At the r2SCAN with spin-orbit coupling level, alpha-Al2O3 (at the r2SCAN geometry) shows a theoretical smallest direct gap of 7.13 eV. In the lab, it shows a band gap of 8.8 eV (α, 300 K).